Compound  Space group  Functional  Atomic volume [Å3/atom]
CsAlC2O6  P-1  HSE06  13.2
ordered CaCu4Sb0.5As1.5  Amm2, orthorhombic  PET-OMat-S (machine-learned potential)  16.5
ordered CuCNSe0.75S0.25  Cm, monoclinic  PBEsol  18.4
Ga3La3Rh2  P-62m, hexagonal  PBEsol  22.4
Sb4Ti  Cmmm, orthorhombic  SevenNet-0 (machine-learned potential)  25.7
Bi5As3Te6  Pm  SG4  30.1
Ta2Re3W2  Cm  PET-OMAD-S (machine-learned potential)  15.7
Pt12CoNi2  I4/m  SevenNet-l3i5 (machine-learned potential)  14.8
Cu2HgSeSiTe3  Cm, monoclinic  PBEsol  25.9
Al3Ge2Mg3Pt  P-62m, hexagonal  r²SCAN+SOC  17.5
BrF2IRb2  Cmcm, orthorhombic  PBEsol  27.8
AgCaScSrTe4  P2/m, monoclinic  PET-OMAD-S (machine-learned potential)  29.3
Ca6HfSe8  Fm-3m, cubic  HSE06  27.3
SbSe4Ti  C2/m, monoclinic  r²SCAN+D3(BJ)  24.5
ordered Cs0.5Rb0.5KPtTe2  C2, monoclinic  PBEsol  33.9
BiGa3  P63/mmc, hexagonal  PET-OMat-S (machine-learned potential)  23.6
ordered Mg0.4Cd0.6Se0.4Te0.6  I-4m2, tetragonal  r²SCAN+D4  31.6
BAl3N2As2  Cm  r2SCAN  13.9
AsCa2NZn  P21/m, monoclinic  PBEsol  19.2
CaLaSr2Te4  P2/m, monoclinic  BEEF-vdW  36.3
Nb3O14SbSr4  Cm, monoclinic  PBEsol  13.9
HfSeHI  R3m  HSE06+D3  20.4
CaPbGeO4  Fdd2  PBEsol  14.8
ordered Hg0.5Zn0.5S0.75Se0.25  Cm, monoclinic  MACE-MPA-0 (machine-learned potential)  24.4